When an Al atom (bonded to 3 C, and to O of the surface) of intact adsorbed AlMe3 on bare amorphous InGaZnO4 substrate (adsorbed at an areal density of 0.86/nm²) is calculated with PBEsol ΔSCF on r2SCAN+rVV10 geometries (remark: not checked against measurements; one small patch, and a learned potential made the glass; at best metastable, as a reacted form is lower), the Al 2p3/2 binding energy shift relative to Al bonded to 3 C in gas-phase trimethylaluminum is -0.65 eV. When S segregant at the Ti-terminated Cu(111)/TiN(111) coincidence interface (A = 0.66 nm² per solute, coincidence lattice of 4:3 surface meshes, azimuthal rotation 30°, TiN strained by -2.4% and -2.4%) is calculated with GGA-PBEsol (remark: the same calculation in r2SCAN missed its lab check; an idealized interface, with no sites tried inside the TiN; the conductor would break within itself first), the Rice-Wang strengthening energy per solute atom (positive = strengthening, negative = embrittling), solute remaining on the Cu surface is -0.87 eV. We ran binary-encounter-Bethe (BEB) theory on Hartree-Fock orbitals with an ωB97M-V threshold on gaseous SnCl(OMe) (name: chloro(methoxo)tin) (remark: not checked against measurements) and found that its total electron ionization cross section at 12 eV is 0.371 Å², its total electron ionization cross section at 15 eV is 1.80 Å², its total electron ionization cross section at 20 eV is 4.41 Å², its total electron ionization cross section at 30 eV is 7.95 Å², its total electron ionization cross section at 50 eV is 10.7 Å² and its total electron ionization cross section at 70 eV is 11.2 Å². We ran HSE06 hybrid DFT on an O dangling bond with one Si back-bond near the SiO2/Si(001) interface (model 2) (3.8 Å deep in a-SiO2, measured from interface 2) (remark: one site in one model; its depth differs with its charge) and found that its net spin magnetic moment in charge state -1 is 0.00 μ_B, its distance from the O atom to its nearest bonded neighbor, Si, in the -1 charge state is 1.589 Å and its IAO charge of the O atom, charge state -1 is -0.98 e. We ran r2SCAN + Boltzmann transport with a constant mean free path on CsC8 (space group P6/mmm, #191) (r2SCAN lattice parameters and atomic positions) (remark: not checked against measurements) and found that its [ρ(B) − ρ(0)]/ρ(0) (orbital, B ⊥ J, mean of three axes, Bλ = 100 T nm) is 0.65 %, its [ρ(B) − ρ(0)]/ρ(0) (orbital, B ⊥ J, mean of three axes, Bλ = 1000 T nm) is 28 %, its orbital magnetoresistance with field parallel to current (average of three axes, B times mean free path = 100 T nm) is 0.50 % and its orbital magnetoresistance with field parallel to current (average of three axes, B times mean free path = 1000 T nm) is 14 %. We ran GGA-PBEsol on the point defect O_N in c-BN (charge state +1) and found that its isotropic on-site force constant of O is 22.5 eV/Å². We ran HSE06 hybrid DFT on defective WZ Al0.67Sc0.33N ([V_cation] = 2.08% of cation sites, [V_N] = 2.08% of N sites, mutually compensating) (zero external stress, random alloy modelled by one Al31Sc16N47 SQS, no domain walls) and found that its piezoelectric modulus d33 is 27.5 pm/V, its piezoelectric modulus d31 is -9.4 pm/V, its piezoelectric modulus d15 is -2.0 pm/V and its substrate-clamped piezoelectric response d33,f along c is 14.61 pm/V. We ran ωB97M(2) with measured sublimation enthalpies on the reaction Ru(Me-amd)2(CO)2(g) + 8 O3(g) → Ru(s) + 4 CO2(g) + 4 HCN(g) + 2 CO(g) + 7 H2(g) + 8 O2(g) (Me-amd: N,N'-dimethylacetamidinate) (remark: the same calculation in ωB97M-V missed its lab check) and found that its enthalpy change of the reaction at 298 K is -24.40 eV. We ran ωB97X-D3(BJ) on gaseous Ni(CO)2(CNMe)⁺ (doublet, cation of: dicarbonyl(methyl isocyanide)nickel) and found that its center-to-ligand d_min(Ni–C) is 1.934 Å, its maximum centre-to-ligand Ni–C distance is 1.962 Å, its smallest C–Ni–C valence angle is 102 degrees and its largest angle subtended at Ni by two C atoms is 154 degrees. We ran B2GP-PLYP-D3(BJ)//ωB97X-D3(BJ) on dissociative electron attachment to gas-phase WHF4 yielding F⁻ and WHF3 (remark: not checked against measurements) and found that its thermodynamic threshold (T = 0 K) is 1.57 eV. When O_i–V_Si in 4H-SiC (4H polytype, charge +1, spin 1/2, on the hexagonal site of Si, about Cs symmetry, nucleus: Si with 4 C at 1.84 to 1.89 Å, 1.84 Å from the atom with the most spin, mean of 3 alike) is calculated with DD-PBE0 on HSE06 geometries (remark: a lower, rearranged state exists; the isotropic part lacks core polarization), the ²⁹Si a_iso is 29.0 MHz and the A_dip(²⁹Si) (A∥ = A_iso + 2A_dip) is 0.61 MHz. When the Co(NO)(PF3)⁻ + CO⁺ ion-pair channel of gas-phase Co(CO)(NO)(PF3) under electron impact is calculated with PBE0-D3(BJ)//ωB97X-D3(BJ) (remark: not checked against measurements), the thermodynamic threshold (T = 0 K) is 13.96 eV. We ran PBE0-D3(BJ)//ωB97X-D3(BJ) on the gas-phase dissociative ionization e⁻ + ZrCl(NMe2) → Zr(NMe2)⁺ (rearranged) + Cl + 2 e⁻ (remark: not checked against measurements; a ground state's spin is unsure) and found that its thermodynamic threshold (T = 0 K) is 10.91 eV. When MoSi2 (space group I4/mmm, #139) (C11b crystal, (110)[1-11] shear loading, hydrostatic confining pressure held at 4 GPa, other stresses relaxed, stress and strain exclude the hydrostatic preload) is calculated with GGA-PBEsol, the true stress in shear at 1.4% strain is 2.73 GPa, the true stress in shear at 3.5% strain is 6.79 GPa, the true stress in shear at 7% strain is 13.2 GPa, the true stress in shear at 10.5% strain is 19.0 GPa, the true stress in shear at 14% strain is 23.7 GPa and the true stress in shear at 17.5% strain is 27.4 GPa. We ran scalar-relativistic r2SCAN on an isolated neutral Mg–Sr atom pair (spin-polarized (unrestricted), lowest state found) and found that its number of spin-up minus spin-down electrons with the atoms 2.6 Å apart is 2, its number of spin-up minus spin-down electrons with the atoms 2.8 Å apart is 2, its number of spin-up minus spin-down electrons with the atoms 3 Å apart is 0.00, its number of spin-up minus spin-down electrons with the atoms 3.25 Å apart is 0.00, its number of spin-up minus spin-down electrons with the atoms 3.5 Å apart is 0.00 and its number of spin-up minus spin-down electrons with the atoms 3.75 Å apart is 0.00. We ran optB88-vdW//r2SCAN+rVV10 on the reaction OH* + Hhfac → hfac* + H2O (Hhfac = hexafluoroacetylacetone (enol)) on OH-terminated amorphous HfO2 (6.7 OH nm⁻²) (simulation cell cross-section 1.19 nm²) (remark: not checked against measurements; one patch of a glass that a learned potential made) and found that its overall reaction energy, separated reactants to separated products (annealed surface) is -1.05 eV.